Q: What does PET-OMat-S (machine-learned potential) give for rhombohedral In₄AlN₄As (space group #160) (+2.4% [0001] uniaxial strain)?
A: The volume is 17 Å³ per atom.